DFT results

- Ba-Sr-La-Ca compound Ba₂Sr₃LaCa₆ (I4mm): r2SCAN (remark: doubtful: the cell and its end members may not have kept one structure) energy relative to the composition-weighted average of BaSr₂Ca₃ and BaLa₂Ca₃ in their P4/mmm forms 12.28 meV per atom